Calculated properties

crystal	symmetry	case	method	remark	result
ScFeSi	P4/nmm, #129	-	r²SCAN	-	enthalpy of formation -0.5 eV per atom
Sc8Si3Te4Se	R-3m, #166	neutral point defect Te_Si, 32-atom cell	HSE	-	density of electronic states g(E) within roughly 0.4 eV on either side of the Fermi level 0.328 states/eV per atom
NbW3Se7Te	P3m1, #156	point defect P_Se (site 4 of 7), 1 in 21	rVV10	-	ΔE_sub 1.3 eV
(100)-oriented HfNb2CN2 surface	I4mm, #107	9.4 Å film	PET-OMAD-S (machine-learned potential)	-	γ_surf 2.9 J m-2
TiNbCAs	P-3m1	(11-20) surface, 8.1 Å film	optB88-vdW	doubtful: it includes the strain energy of another functional's geometry	γ_surf 2.4 J m-2
GaB4P5	R3m, #160	neutral point defect V_B (site 3 of 4), 40-atom cell	r2SCAN+SOC	-	density of electronic states g(E) within roughly 0.4 eV on either side of the Fermi level 0.145 states/eV per atom
Pb3MgZnSn3S8	Cm	-	r²SCAN	-	directionally averaged hole effective mass (harmonic mean) 0.384 m0
Zr4NiCu	P4/mcc, #124	neutral point defect Cu_Zr, 24-atom cell	r²SCAN	-	average outward displacement of the defect's nearest neighbors -0.032 Å; largest atomic shift in the host crystal 0.228 Å
(110)-oriented Nb3Ag2 surface	I4/mmm, #139	4.7 Å film	WC	doubtful: it includes the strain energy of another functional's geometry	γ_surf 1.9 J m-2
(11-20)-oriented Ti3CrN4 surface	R-3m, #166	7.4 Å film	GGA-PBEsol	doubtful	electron work function 3.6 eV
(10-10)-oriented V5Cr surface	P63/mmc, #194	12.8 Å film	DFT-LDA	-	electron work function 4.0 eV
La2Y4Sn3O2	I4/mmm	-	WC	doubtful: the average over energy may be far from the value at the Fermi level itself, and can even change the other way	density of electronic states g(E) within roughly 0.4 eV on either side of the Fermi level 0.548 states/eV per atom
ScZr4In	Cmmm, #65	-	r²SCAN	-	enthalpy of formation -0.2 eV per atom
Hf3TaS4Se4	Cm	-	rVV10	-	density of electronic states g(E) within roughly 0.4 eV on either side of the Fermi level 0.295 states/eV per atom
Au4In7Bi	P-43m, #215	-	SOGGA	-	density of electronic states g(E) within roughly 0.4 eV on either side of the Fermi level 0.338 states/eV per atom
Pd4CuAl3	P4/mmm, #123	neutral point defect V_Al (14-fold site), 32-atom cell, from the pure elements	GGA-PBEsol	-	defect formation enthalpy ΔHf 2.3 eV
Co4Pt3	I4/mmm, #139	-	GGA-PBEsol	-	polycrystalline transverse sound velocity 2.771 km/s; Debye temperature ΘD from the average sound velocity 396.2 K
antiperovskite Sr3SnO	-	point defect Ag_Sr, 1 in 24	TM	doubtful: it includes the strain energy of another functional's geometry	ΔE_sub 2.0 eV
Ag2HgSnS2Se2	C2	Cl substituting for Se, 1 in 8	HSE	-	calculated widest gap in the density of states around EF 0.580 eV; calculated ε(lowest unoccupied) − ε(highest occupied) 0.000 eV
Sn5Ge9	Cm, #8	neutral point defect Ge_Sn (site 5 of 5), 42-atom cell	r²SCAN	-	density of electronic states g(E) within roughly 0.4 eV on either side of the Fermi level 0.051 states/eV per atom
(10-10)-oriented Mg3RhPt2In3 surface	P-62m, #189	20.0 Å film	HSE	-	density of electronic states g(E) within roughly 0.2 eV on either side of the Fermi level 0.369 states/eV per atom
(10-10)-oriented Y3PTe2 surface	P-3m1, #164	10.7 Å film	AM05	doubtful: it includes the strain energy of another functional's geometry	γ_surf 1.2 J m-2
Ta2Pd	Fmmm	neutral Ta vacancy, 27-atom cell, Ta-rich	GGA-PBEsol	-	defect formation enthalpy ΔHf 2.9 eV
Hf5In	P-62m, #189	point defect Ti_Hf (next to 10 Hf and 2 In), 1 in 30	HSE	-	density of electronic states g(E) within roughly 0.4 eV on either side of the Fermi level 0.533 states/eV per atom